We ran HSE on gallium niobium oxide (GaNbO4) [C2/m, No. 12] (+1.5% biaxial strain parallel to (001), zero out-of-plane strain) and found that its computed VBM–CBM gap is 5.05 eV.
When NbCo4Al intermetallic [F-43m, No. 216] (under uniaxial strain of +0.75% in the [001] direction) is calculated with WC, the computed VBM–CBM gap is 0.00 eV.
We ran PBEsol+DMFT on hexagonal CoGeMn (under uniaxial strain of -1.5% in the [11-20] direction) and found that its computed VBM–CBM gap is 0.00 eV.
We ran r²SCAN on zirconium vanadium antimonide (ZrVSb) [I4/mmm, No. 139] and found that its computed VBM–CBM gap is 0.00 eV.